{"compound": "cobalt nickel sulfide (CoNi3S4)", "space_group": "P-43m", "method": "optB88-vdW", "energy of formation [eV/atom]": -0.49}
{"compound": "intermetallic TaWCo4", "space_group": "Cmmm", "method": "AM05", "remark": "doubtful: it includes the strain energy of another functional's geometry", "energy of formation [eV/atom]": 0.00}
{"compound": "B2NP", "space_group": "P-4m2", "method": "PBEsol", "energy of formation [eV/atom]": -0.46}
{"compound": "Cd2Ge2PSbAs2", "space_group": "C2", "method": "HSE06", "energy of formation [eV/atom]": -0.11}
{"compound": "cadmium lead telluride (Cd4PbTe5)", "space_group": "R3m", "method": "HSE06", "energy of formation [eV/atom]": -0.52}
{"compound": "Co4AlInGaGe", "space_group": "Pmm2", "method": "r2SCAN+rVV10", "energy of formation [eV/atom]": -0.10}
{"compound": "Au2Hg2Sc2TeS5", "space_group": "P1", "method": "HSE06", "energy of formation [eV/atom]": -0.82}
{"compound": "GaAl4PAs4", "space_group": "Imm2", "method": "rMS-RPBEl", "energy of formation [eV/atom]": -0.51}
{"compound": "Pb2H2O2ClBr", "space_group": "P3m1", "method": "SevenNet-0 (machine-learned potential)", "energy of formation [eV/atom]": -1.15}
{"compound": "intermetallic CdRhPdZn", "space_group": "F-43m", "method": "PET-MAD-S 1.6 (machine-learned potential)", "energy of formation [eV/atom]": -0.39}
{"compound": "Ba3Mg3Pd3ZnCd2", "space_group": "Cm", "method": "MACE-MPA-0 (machine-learned potential)", "energy of formation [eV/atom]": -0.43}
{"compound": "Mo2Cu3Ag3", "space_group": "Amm2", "method": "PBEsol", "energy of formation [eV/atom]": 0.58}